Simulation summary

Calculations on W2Se3Te (space group C2/m) with optB88-vdW yield an E_rel (reference: Imm2 ordering, 36% unlike pairs) of 0.351 meV/atom.